First-principles data

Within HSE06, BiSnIn (Pnma, no. 62) (remark: doubtful: it includes the strain energy of another functional's geometry) is found to have a ΔEf of 0.11 eV/atom.

Within PET-OMat-S (machine-learned potential), Tl2SeCl4Br2 (I4/mmm) is found to have a ΔEf of -0.79 eV/atom.